First-principles data

orthorhombic Pb2S3 in Pnma, compare: mixture by RPBE -> V0 (RPBE) 32.36 Å3/atom, RPBE enthalpy of formation ΔHf at 0 K -0.168 eV atom⁻¹
L12 Co3Pt by DFT-r2SCAN -> μ_0M_s 1.53 T, energetic preference for ferromagnetism over the lowest-lying alternative ordering 165 meV per magnetic atom [lab value: Co3Pt (phase not stated): saturation magnetisation 1.382 T]